Simulation summary

When indium replacing thallium in Hf2TlC MAX phase (1-in-8 replacement) is calculated with rMS-RPBEl, the density of states within about 0.4 eV of the Fermi level is 0.255 states/eV per atom.
We ran DFT (r2SCAN) on a (100) film of PtSiS (about 9 Å thick, with O for the outermost S) and found that its ionization potential is 5.58 eV.
We ran DD-r2SCANH on Cs3ReO5 (Cmcm) and found that its calculated widest gap near the Fermi level is 5.813 eV and its calculated gap between filled and empty levels is 5.813 eV.
We ran optPBE-vdW on tin replacing lead in FrPbF3 (R3c) (1-in-6 replacement) (remark: doubtful) and found that its substitution energy is 0.29 eV.
We ran DFT-PBEsol on the BaCo6As4(101) surface (I4/mmm) (film thickness 7.4 Å) and found that its work function is 4.42 eV.
When Be3ZnTe2S2 (Cmm2) is calculated with DFT (r2SCAN), the bulk modulus is 71 GPa.
When a neutral Rh vacancy in ScRhZn4 (F-43m) (24-atom cell) is calculated with DFT (r2SCAN), the mean outward shift of the defect site's first shell of neighbours is 0.011 Å and the largest shift of a host atom is 0.037 Å.
We ran hybrid DFT (HSE06) on the (101) surface of Co2Al3 (I4/mmm) (8.6 Å film) and found that its calculated band gap is 0.00 eV.